crystal & system & theory & remark & O–Ga bond length [angstrom] & O–In bond length [angstrom] & O(surface)-Sn(adsorbate) bond distance [angstrom] \\
\hline
a-InGaZnO4 (6.9 OH/nm²) & surface O atom (bonded to Ga and In, and to Sn of the adsorbate; 0.4 Å below the adsorbate-free surface's top heavy atom) beside the adsorbed product of the step O-H* + O-Sn(NMe2)3* → (O)2Sn(NMe2)2* + HNMe2 (earlier: Sn(NMe2)4 binds at O-H and loses NMe2 as HNMe2), θ = 0.86 nm⁻² & r2SCAN+rVV10 & one small patch, and a learned potential made the glass; the surface is metastable, as it has a lower form; the product may have lower forms & 1.92 & 2.08 & 2.05 \\